Q: What does r2SCAN+rVV10 give for ZnInGaTe2Se2 in P1?
A: The bulk-to-shear modulus ratio is 1.80, the vl is 3.42 km/s, the sound velocity vT (shear mode) is 1.93 km/s, the average elastic wave velocity vm is 2.15 km/s, the Debye temperature is 209 K and the minimum lattice thermal conductivity is 0.43 W m-1 K-1.

Q: What does r2SCAN give for Tl3Cr2HfS6 in C2/m?
A: The average Tl Bader charge is 0.47 e, the average Cr Bader charge is 1.40 e, the average Hf Bader charge is 2.26 e and the average S Bader charge is -1.08 e.

Q: What does r2SCAN shifted to the HSE06 gap give for CdIr2O6 in P-31m?
A: The ordinary refractive index at 589 nm is 2.68 and the c-axis refractive index at 589 nm is 2.32.

Q: What does r2SCAN give for ZrTi2PtN in P4/mmm?
A: The electric field gradient Vzz at Zr is -9.44 ×10²¹ V/m², the quadrupole asymmetry parameter for zirconium is 0.00, the magnitude of the Zr quadrupole coupling constant is 40.2 MHz, the highest nuclear quadrupole resonance frequency of zirconium is 12.1 MHz, the electric field gradient Vzz at Ti is -8.91 ×10²¹ V/m² and the quadrupole asymmetry parameter for titanium is 0.01.

Q: What does r2SCAN give for Au3Ga2Sn in Pmma?
A: The average Au Bader charge is -0.62 e, the average Ga Bader charge is 0.66 e and the average Sn Bader charge is 0.52 e.

Task: estimate the HSE06 result for SrCdSbH in P3m1.
Answer: calculated direct gap Eg^dir 1.92 eV, calculated band gap in the presence of spin-orbit coupling 1.50 eV and calculated minimum direct band gap with spin-orbit coupling 1.71 eV

Task: estimate the r2SCAN result for Mg2Al3B10 in P6/mmm.
Answer: real part of the relative permittivity at 633 nm -1.6 and absorptive part ε2 of the complex permittivity for 633 nm light 6.9

Task: estimate the r2SCAN result for BaCa2MgAu4 in R-3m.
Answer: stiffness coefficient c11 54.1 GPa, stiffness coefficient c12 41.5 GPa, stiffness coefficient c13 28.3 GPa, stiffness coefficient c33 43.7 GPa, stiffness coefficient c44 12.5 GPa and stiffness coefficient c14 5.2 GPa

Q: What does r2SCAN give for LaNiSb in I41md?
A: The La 5d PDOS per atom integrated over occupied states is 2.1, the occupied La 5d band center relative to the Fermi level is -2.37 eV, the La 4f PDOS per atom integrated over occupied states is 0.2, the occupied La 4f band center relative to the Fermi level is -1.58 eV, the Ni 3d PDOS per atom integrated over occupied states is 9.0 and the occupied Ni 3d band center relative to the Fermi level is -1.54 eV.

Task: estimate the r2SCAN result for Ba3AgF7 in Cmcm.
Answer: minimum Ag–F interatomic distance 2.34 Å and minimum Ba–F interatomic distance 2.56 Å

Task: estimate the r2SCAN result for K2(HF)4(HF2)F in P21/c.
Answer: conduction-band effective mass 2° off the bc-plane normal 0.59 m_0 and electron mass transverse to that direction 0.61 m_0

Task: estimate the r2SCAN+rVV10 result for Cs2Hg3I8·H2O in Cm.
Answer: bulk-to-shear modulus ratio 2.20, vl 1.92 km/s, sound velocity vT (shear mode) 1.02 km/s, average elastic wave velocity vm 1.14 km/s, Debye temperature 103 K and minimum lattice thermal conductivity 0.20 W m-1 K-1

Task: estimate the r2SCAN result for TiRu5Al4 in P4/mmm.
Answer: shear modulus G 113 GPa, Young's modulus 290 GPa, Poisson ratio 0.28, crystal density 8.13 g/cc, inverse volume compressibility 223 GPa and Ranganathan–Ostoja-Starzewski anisotropy index 0.02

Task: estimate the r2SCAN+rVV10 result for C6H11O5N in P1.
Answer: hole effective mass along a direction 25° from [10−1] 3.9 m_0, hole effective mass along a direction 17° from [101] 11 m_0 and effective mass of holes at 15° to the b-axis 16 m_0

Q: What does r2SCAN+rVV10 give for SrCaCuSb2 in Cmc21?
A: The imaginary part of the interband dielectric function at 3 eV is 11 and the imaginary part of the interband dielectric function at 5 eV is 7.4.

Q: What does r2SCAN give for CoAsP in P21?
A: The V/N is 14.1 Å³/atom.